At the r2SCAN meta-GGA level, V8Al3Ga (Immm, no. 71) shows an average distance from Al to its 10 nearest neighbors of 2.718 angstrom. According to r2SCAN meta-GGA, Ni2Cu3Al4In (Cm, no. 8) has an average distance from Al to its 10 nearest neighbors of 2.682 angstrom and an average distance from In to its 10 nearest neighbors of 2.711 angstrom.